## NiCo2Ge2 (P4/mbm, No. 127), at 10 GPa
DFT-r2SCAN results
V/N: 11.4 Å³ per atom

## CoAg2Cu2 (I4/mmm, No. 139)
PBEsol+DMFT results
maximum dynamically screened moment of a d shell in the paramagnetic state: 1.360 Bohr magnetons
maximum short-time (τ = 0) d-shell moment: 1.735 Bohr magnetons
quasiparticle mass enhancement factor m*/mb: 4.982